Task: estimate the PBEsol ΔSCF on r2SCAN+rVV10 geometries result for an N atom (in C8H25N4Sn; bonded to 2 C and Sn) of reacted Sn(NMe2)4 (turned into C8H25N4Sn (with H from the slab, on Hf and O)) on hydroxylated monoclinic HfO$_2$ ($\bar{1}$11) facet with 2.3 terminal OH and 2.3 μ-OH groups per nm² (surface coverage 0.76 nm⁻²) (remark: its lab check passed, but had no case like this; other products may be lower).
Answer: core-level N 1s binding energy (from the vacuum level of the adsorbate-free surface, calibrated to one measured line) 403.24 eV

Q: What does HSE06 ΔSCF on r2SCAN+rVV10 geometries give for a surface N atom (bonded to H and Si, and to Ta of the adsorbate; donating an H bond to N; 0.1 Å above the adsorbate-free surface's top heavy atom) beside intact adsorbed TaCl5 on β-Si3N4(0001) with 6.0 NH2 and 6.0 NH per nm² (coverage 0.67 per nm²) (remark: its lab check passed, but had no case like this; a bond of the surface opens)?
A: The core-level N 1s binding energy (from the vacuum level of the adsorbate-free surface, calibrated to one measured line) is 400.53 eV and the core-level N 1s binding-energy shift (relative to the substrate's own line) is 0.09 eV.